Task: estimate the PBEsol on HSE06 geometries result for the fluorine–calcium complex (F_N–Ca_Ga) in hexagonal GaN (charge 0, spin 1/2, about C1 symmetry, nucleus: Ga with 3 N at 1.96 Å, with the most spin) (remark: this charge is never the stable one; the isotropic part lacks core polarization).
Answer: isotropic hf interaction constant a of ⁶⁹Ga 1835 MHz and anisotropic part (A∥ − a_iso)/2 of the ⁶⁹Ga hyperfine interaction 83.9 MHz